{"formula": "ruthenium aluminide", "sg": "Pm-3m, no. 221", "case": "vanadium incorporated on the Ru sublattice", "xc": "PBEsol", "remark": "not checked against measurements", "formation energy relative to the most stable V site in the extreme Ru-rich limit, where a native defect has zero formation energy [eV]": 2.94, "formation energy relative to the most stable V site in the extreme Al-rich limit, where a native defect has zero formation energy [eV]": 0.67, "formation energy above that of the most favorable V site, for chemical potentials at the middle of their allowed range [eV]": 1.80}